Computed values

cubic ThIrSb (F-43m) | r2SCAN+rVV10 | C11 229 GPa | C12 85.3 GPa | C44 32.2 GPa
triclinic C$_{7}$H$_{11}$N$_{3}$O$_{2}$S (P-1) | r2SCAN+rVV10 | C24 -1.4 GPa | C25 -1.2 GPa | C26 1.2 GPa | C34 4.0 GPa | C35 -8.6 GPa | C36 -0.5 GPa
Mn4(C2O4)(PO4)2·2H2O (P21/c) | r2SCAN+U+rVV10 | C11 96.5 GPa | C12 35.7 GPa | C13 54.6 GPa | C22 124 GPa | C23 50.0 GPa | C33 115 GPa
monoclinic PtSe$_{2}$O$_{5}$ (C2/c) | r2SCAN+rVV10 | C44 27.3 GPa | C55 9.8 GPa | C66 21.1 GPa | C15 7.2 GPa | C25 -12.3 GPa | C35 -2.9 GPa